DFT results

At the HSE06 level, KMgInSb2 [P3m1] shows a computed band gap of 0.23 eV. At the r2SCAN level, ordered Rb$_{0.4}$K$_{1.6}$O [I4/m] shows a computed band gap of 2.14 eV. When Co2MnSi (full-Heusler, Fm-3m) is measured, the band gap is 0 eV (metallic, no gap). According to PBE, Co$_{2}$MnSi [Pm$\bar{3}$m] has a computed band gap of 0.00 eV. According to HSE06, Ba$_{3}$HgHf$_{4}$O$_{12}$ [I4/mmm] has a computed band gap of 3.45 eV. According to HSE06, TlAg$_{5}$S$_{3}$ [P6$_{3}$/mcm] has a computed band gap of 1.20 eV. According to PBE0, SrGe(BO$_{3}$)$_{2}$ [R$\bar{3}$] has a computed band gap of 7.29 eV. According to HSE06, AuBrF [I$\bar{4}$2d] has a computed band gap of 2.17 eV. According to r2SCANh, stannite CuZn$_{2}$GaSe$_{4}$ [I$\bar{4}$2m] has a computed band gap of 1.74 eV. According to r2SCAN, CaLuMg$_{2}$Ni$_{8}$ [R3m] has a computed band gap of 0.00 eV. At the HSE06 level, Cs$_{2}$HgNi$_{2}$S$_{4}$ [Fmmm] shows a computed band gap of 1.84 eV. According to GW (G₀W₀@r2SCAN), InSBr [P21/c] has a computed band gap of 3.74 eV. According to HSE06, Sc$_{2}$GeF$_{8}$ [C2/m] has a computed band gap of 5.52 eV.